At the HSE06 hybrid DFT level, the vacancy-F pair (V_Si–F_i) in silicon (charge 0, spin 1/2, about Cs symmetry, nucleus: Si with 4 Si at 2.35 to 2.36 Å, 3.74 Å from the atom with the most spin, mean of 2 alike) (remark: the isotropic part lacks core polarization) shows an isotropic ²⁹Si hyperfine coupling a of -32.5 MHz and an axial ²⁹Si hyperfine coupling b (A∥ = a + 2b) of -3.80 MHz. At the PBEsol on HSE06 geometries level, P on Si's site next to a vacancy of C in 4H-SiC (P63mc) (4H polytype, charge +2, spin 1/2, on the quasi-cubic site of C and the quasi-cubic site of Si, about C3v symmetry, nucleus: Si with 3 C at 1.85 to 1.86 Å, 3.25 Å from the atom with the most spin, mean of 3 alike) (remark: the isotropic part lacks core polarization) shows an isotropic ²⁹Si hyperfine coupling a of -42.3 MHz and an axial ²⁹Si hyperfine coupling b (A∥ = a + 2b) of -6.79 MHz.